Simulation summary

| formula | case | functional | remark | filled Kohn-Sham level of H relative to the conduction band minimum, charge -1 [eV] |
|---|---|---|---|---|
| amorphous indium silicon zinc oxide (In:Si:Zn = 3:1:2 in atomic ratio) with interstitial hydrogen | averaged over sites | HISS | a learned potential made the glass; leaves out levels buried in the valence band, so may be too shallow | -2.86 |